{"formula": "ferroelectric orthorhombic HfO2", "case": "pair made of a C substitutional on O and a Mg substitutional on Hf, charge +4, at a 4-fold site of O, C1 symmetry, local vibrational mode: the highest of 4, mainly a stretch of O-C", "xc": "DFT-r2SCAN", "fraction of the mode's kinetic energy localized on the defect's C atom": 0.71, "fractional contribution to the kinetic energy of the mode from one oxygen atom located 1.27 Å from the defect carbon": 0.23, "kinetic energy distribution (KED) fraction for the more strongly contributing of 2 O atoms located 1.30 Å from the defect C": 0.03, "KE(O)/KE(mode) for O at 1.30 Å from defect C (lower ratio of 2 such atoms)": 0.02}
{"formula": "corundum (Al2O3)", "case": "Ir substitutional on Al, charge -2, spin 1, about C3 symmetry, nucleus: O with 3 Al at 1.78 to 1.91 Å and 1 Ir at 2.32 Å, 2.32 Å from the atom with the most spin, mean of 3 alike", "xc": "r2SCAN on HSE06 geometries", "remark": "this charge is never the stable one", "nuclear quadrupole coupling constant of ¹⁷O [MHz]": 2.09, "integrated spin magnetization in the atom's Voronoi volume [electrons]": 0.082}
{"formula": "Pt_2/H:Si(100)-(2×1), each dimer atom singly H-capped", "case": "minimum-energy geometry found, adsorbate–surface reaction allowed", "xc": "DFT-PBEsol", "remark": "the same calculation in r2SCAN+rVV10 missed its lab check; an atom lies within the surface; the lowest form lies wholly beneath the top layer; it reacts with the surface, and a lower structure may well be missing", "energy gain per atom on clustering of isolated adatoms (positive if clustering is favourable) [eV]": 0.09, "ΔE per atom relative to bulk metal [eV]": 0.37}
{"formula": "α-quartz SiO2(10-10) covered with vicinal silanols at a density of 7.6 nm⁻²", "case": "band of the O-H stretch of hydrogen-bonded OH bonded to Si (the lower in wavenumber of 2 such; one mode per cell) at the reacting site after the step O-H* + HfCl4 → O-HfCl3* + HCl, cell area 1.3 nm²", "xc": "r2SCAN+rVV10", "remark": "the product may have lower forms", "average interatomic distance in the bonds that stretch [angstrom]": 0.979, "longitudinal Cartesian force constant between the bonded atoms [eV/Å²]": 41.5, "H···Cl hydrogen bond distance [angstrom]": 2.19}
{"formula": "vapor-phase ligand-exchange reaction of Hf(N(CH3)2)4 with SiH2Cl2 to Hf(N(CH3)2)3Cl + SiH2ClN(CH3)2", "xc": "r2SCAN-D4//ωB97X-D3(BJ)", "remark": "not checked against measurements; a far lower saddle may exist", "enthalpy of the singlet transition state for step 2 of 2 relative to the separated reactants at 298 K [kJ/mol]": -45.2}
{"formula": "α-quartz GeO2", "sg": "P3121, trigonal", "case": "pair made of a F substitutional on O and a F substitutional on O, charge +1, spin 1/2, about C1 symmetry, nucleus: O with 2 Ge at 1.73 to 1.74 Å, 1.73 Å from the atom with the most spin", "xc": "DFT-HSE06", "remark": "this charge is never the stable one", "Fermi contact hyperfine coupling a_iso of ¹⁷O [MHz]": -136, "¹⁷O anisotropic HFCC A_aniso (A∥ = A_iso + 2A_aniso) [MHz]": -10.4, "nuclear quadrupole coupling constant of ¹⁷O [MHz]": -9.04, "EFG asymmetry (Vxx − Vyy)/Vzz": 0.07, "integrated spin magnetization in the atom's Voronoi volume [electrons]": 0.068, "PAW-sphere s spin population of the atom [electrons]": 0.015}
{"formula": "SiH2Cl2* dissociation to SiH2Cl* + Cl* on the (112) face of Si-terminated tetragonal WSi2 carrying 4.8 CH3 per nm²", "case": "surface cell area 1.24 nm²", "xc": "harmonic transition-state theory on RPBE//rev-vdW-DF2", "remark": "the barrier may be too high, as the path starts above the reactants' lowest state; the layer rearranges into a higher form than its reference, and a lower one may exist", "log10 of the probability of reaction per impinging gas molecule at 300 °C, provided the layer does not block it": -27.1}
{"formula": "titanium nitride TiN", "sg": "Fm-3m, cubic", "case": "atomic carbon adsorbed on the (100) surface, unreconstructed vicinal (501) surface, steps along [010], terrace width 10.5 Å, one C atom per 8.4 Å of step length", "xc": "r2SCAN+rVV10 on rescaled PBEsol geometries", "remark": "this method missed its lab check; a single point with large forces left, so relaxing it would change the energy; the surface rearranges with the guest at the step, so a lower structure may exist", "energy gain on moving from the preferred terrace site to the preferred step site (positive if more stable at the step) [eV]": 1.10, "ΔE_step per unit step length (C, terrace → step) [meV/Å]": -130, "log₁₀ of the step/terrace Boltzmann population ratio per site at 25 °C (lowest-energy site of each, dilute limit)": 18.7, "log₁₀ of the step/terrace Boltzmann population ratio per site at 200 °C (lowest-energy site of each, dilute limit)": 11.8, "log₁₀ of the step/terrace Boltzmann population ratio per site at 400 °C (lowest-energy site of each, dilute limit)": 8.3}
{"formula": "a-In–Ga–Zn–O with cation ratio In:Ga:Zn = 3:2:1", "case": "O atom (bonded to 1 In, 1 Ga and 2 Zn; 2.22 Å from the defect) at an O vacancy (charge +2; the missing O was bonded to 1 In and 2 Ga; nearest metals Ga at 1.9 Å, Ga at 2.1 Å, In at 2.1 Å, In at 3.3 Å and Ga at 3.5 Å)", "xc": "DFT-r2SCAN", "remark": "not checked against measurements; a learned potential made the glass; includes a lasting rearrangement of the glass; without the cell's charged background, about 0.2 eV higher per unit of positive charge; with the core hole its sign may differ", "O 1s XPS binding energy shift (initial-state approximation) referenced to the mean of all O sites in the defect-free film [eV]": 0.04, "defect-induced initial-state shift in the O 1s binding energy of the same atom [eV]": 0.72}
{"formula": "F⁻ attack on a Sc(OH)2(H2O)-OSc(OH)2(H2O) cluster representing Sc2O3 with Sc–O bond rupture in aqueous medium", "case": "3 added explicit waters, c(etchant) = 1 mol/L, via initial addition of the new group to the metal", "xc": "LC-ωPBE-D3(BJ)/SMD//B3LYP-D4", "remark": "this method missed its lab check; the metal has fewer neighbors than in many solids, so may react far more easily than its film; the metal may hold too few waters; ωB97M-V's barriers on metals are below measured ones; forms with a further bridge, which can be much lower, were left out", "effective activation Gibbs energy at 25 °C (maximum rise above the lowest preceding minimum, reactants included) [kJ/mol]": 30.0, "log10(k_Eyring/s⁻¹) per bond at 25 °C with 1 mol/L etchant": 7.5}
{"formula": "zinc blende AsGa", "case": "vanadium substitutional on Ga, most favourable atomic arrangement for each defect charge", "xc": "DFT-r2SCAN", "lowest principal elastic dipole moment at charge -1 and EF = Ev (positive sign: defect expands the lattice) [eV]": 0.5, "median eigenvalue of Pij for q = -1 and EF = Ev (positive = lattice expansion) [eV]": 0.5, "highest principal component of the elastic dipole tensor, P_max (charge state -1, Fermi level at the valence band maximum, positive for expansion of the host) [eV]": 4.4}
{"formula": "h-BN", "sg": "P63/mmc, hexagonal", "case": "Be substitutional on B, at the measured lattice, charge 0, spin 1/2, about C2v symmetry, nucleus: N with 2 B at 1.41 Å and 1 Be at 1.54 Å, 2.69 Å from the atom with the most spin, mean of 2 alike", "xc": "DFT-HSE06", "integrated p spin density inside the atomic PAW sphere [electrons]": 0.038}